| Crystal | Symmetry | Theory | Remark | Formation energy [eV per atom] |
|---|---|---|---|---|
| La3Co7Pd2 | R-3m | r2SCAN | - | -0.10 |
| Ba2SnSeS6 | Pmn2_1, orthorhombic | PBEsol | - | -0.98 |
| Ga6NP4As | P3m1, trigonal | r2SCAN | - | -0.38 |
| Y4BiS3 (yttrium bismuth sulfide) | I4/mmm, tetragonal | WC | doubtful: it includes the strain energy of another functional's geometry | -1.73 |